Simulation summary

r²SCAN gives an O atom (bonded to 4 Zn; 3.94 Å from the defect) at interstitial H (charge +1; as a hydroxyl; nearest metals Zn at 2.4 Å, Ga at 2.5 Å, In at 2.8 Å, In at 2.9 Å and Zn at 2.9 Å) in amorphous InGaZnO4 (a-InGaZnO4) (remark: not checked against measurements; a learned potential made the glass; includes a lasting rearrangement of the glass; without the cell's charged background, about 0.2 eV higher per unit of positive charge; with the core hole its sign may differ) an initial-state oxygen 1s core-electron binding energy minus its mean value in the film without defects of -0.12 eV and a defect-induced initial-state shift in the O 1s binding energy of the same atom of 0.08 eV.